Calculated properties

formula & space group & case & functional & result \\
\hline
ScAl3 & Pm-3m, No. 221 & Cl bound to the Al vacancy, Cl adjacent to 8 Al and 4 Sc & r²SCAN & shortest chlorine-aluminum distance 2.80 Å; shortest chlorine-scandium distance 2.88 Å; distance from Cl to the nearest ideal Al lattice site (vacant) 0.38 Å \\
Cl substituting for Ni at the Σ5 (210)[001] symmetric tilt grain boundary in CsCl-type NiAl & - & 1.36 solute atoms per nm² & r²SCAN & shortest chlorine-aluminum distance 2.19 Å; Bader charge of the Cl solute -1.16 e; change in grain boundary normal expansion with respect to the clean boundary 0.14 Å \\